First-principles data

YPdPt2Si2 (P-3m1) by r²SCAN → mean Bader basin volume (Y) 14.8 Å³, mean Bader basin volume (Pd) 14.9 Å³, mean Bader basin volume (Pt) 24.0 Å³, mean Bader basin volume (Si) 11.8 Å³
NiRu4Ir7 (#2) by r²SCAN → mean Bader basin volume (Ni) 10.0 Å³, mean Bader basin volume (Ru) 12.7 Å³, mean Bader basin volume (Ir) 14.9 Å³
RaB4S7 (#31) by r²SCAN → mean Bader basin volume (Ra) 27.8 Å³, mean Bader basin volume (B) 3.9 Å³, mean Bader basin volume (S) 23.2 Å³
TaZnAl4 (#47) by r²SCAN → mean Bader basin volume (Ta) 21.5 Å³, mean Bader basin volume (Zn) 19.8 Å³, mean Bader basin volume (Al) 13.4 Å³
Hf2Ag3 (#129) by r²SCAN → mean Bader basin volume (Hf) 16.6 Å³, mean Bader basin volume (Ag) 20.1 Å³
C19H12N2O2S (#2) by r²SCAN+rVV10 → mean Bader basin volume (C) 10.5 Å³, mean Bader basin volume (H) 6.6 Å³, mean Bader basin volume (O) 16.4 Å³, mean Bader basin volume (N) 10.9 Å³, mean Bader basin volume (S) 20.6 Å³
NbVB (#139) by r²SCAN → mean Bader basin volume (Nb) 13.7 Å³, mean Bader basin volume (V) 10.1 Å³, mean Bader basin volume (B) 12.4 Å³
LiInSn2Cl6 (#146) by r²SCAN+rVV10 → mean Bader basin volume (Li) 3.8 Å³, mean Bader basin volume (In) 33.0 Å³, mean Bader basin volume (Sn) 23.7 Å³, mean Bader basin volume (Cl) 32.6 Å³
Zr2AuGa2 (C2/m) by r²SCAN → mean Bader basin volume (Zr) 16.1 Å³, mean Bader basin volume (Au) 23.9 Å³, mean Bader basin volume (Ga) 18.8 Å³
Cu2AlSe3 (#9) by r²SCAN → mean Bader basin volume (Cu) 14.7 Å³, mean Bader basin volume (Al) 6.5 Å³, mean Bader basin volume (Se) 30.5 Å³
Ca4Mg3Cu2 (#12) by r²SCAN → mean Bader basin volume (Ca) 20.0 Å³, mean Bader basin volume (Mg) 34.7 Å³, mean Bader basin volume (Cu) 34.5 Å³
MgNi2F6 (P-31m) by r²SCAN+U → mean Bader basin volume (Mg) 4.6 Å³, mean Bader basin volume (Ni) 8.6 Å³, mean Bader basin volume (F) 12.6 Å³